Mg$_3$In$_2$Ga$_2$ [#2] / r²SCAN / elastic constant (C24) -6.1 GPa / elastic constant (C25) -4.1 GPa / elastic constant (C26) 0.9 GPa / elastic constant (C34) -3.0 GPa / elastic constant (C35) -0.9 GPa / elastic constant (C36) -1.1 GPa
Fr$_4$Ag$_3$F$_{10}$ [#139] / r²SCAN / energy of formation -2.12 eV per atom